Simulation summary

## CuO₂Br, (112̄0)-oriented film, around 9 Å in thickness, indices relative to the ordered structure's axes, outermost Cu exchanged for Ag
GGA-PBEsol results
work function: 5.46 eV

## tetragonal V₈Al (No. 139)
MACE-MPA-0 (machine-learned potential) results
bulk modulus B_0: 156 GPa

## tetragonal Na₂CdTiO₄ (100) (No. 82), 5.1-Å-thick slab
r2SCAN+D3(BJ)-ATM results
electron affinity χ: 2.46 eV

## hexagonal SrPd₆Si₄ (No. 187), neutral vacant Pd site (11-fold site), 33-atom supercell
r²SCAN results
mean outward relaxation of the nearest neighbours around the defect: -0.033 angstrom
largest displacement of a host atom: 0.130 angstrom

## triclinic Zr₆ZnN (No. 2), Hf-for-Zr substitution (13-fold site), 1 in every 18 substituted
optB88-vdW results
density of states within about 0.4 eV of the Fermi energy: 0.857 states/eV per atom

## rhombohedral Y₄Cu₂ZnGa (No. 166), neutral Ga-on-Y antisite (next to 4 Cu, 1 Ga and 3 Zn), relative to the pure elements, supercell of 32 atoms
GGA-PBEsol results
defect formation energy: 0.50 eV

## monoclinic Pt₅Ag₆ (001) (No. 12), 13.3-Å-thick slab
HSE results
remark: doubtful: it includes the strain energy of another functional's geometry
γ_surf: 1.18 J/m^2

## orthorhombic VOCl (No. 59), 2D sheet, number of layers: 1
rev-vdW-DF2 results
magnetic moment: 0.67 Bohr magnetons per atom

## K2BiSbS2Se2 (Cm)
PET-MAD-S 1.6 (machine-learned potential) results
modulus of rigidity (Hill average): 15.14 GPa
E_Hill: 36.79 GPa
max. Γ phonon freq. (computed cell): 279.3 cm-1
ν_H: 0.215
isotropic aggregate V_P: 3.071 km/s
polycrystalline shear wave velocity: 1.850 km/s

## triclinic Ag₄CdHgSn₂S₄Se₄ (No. 1)
optPBE-vdW results
mixing energy relative to Ag₂CdSnS₂Se₂ and Ag₂HgSnS₂Se₂ in the C2 structure: 0.108 meV per atom

## tetragonal Mg₆GaAl (No. 123), Ge-for-Al substitution, 1 in every 4 substituted
SCAN+rVV10 results
density of states within about 0.4 eV of the Fermi energy: 0.385 states/eV per atom

## Y2Cu3Ga2 (C2/m)
WC results
remark: doubtful: it includes the strain energy of another functional's geometry
formation energy from the elements: -0.45 eV/atom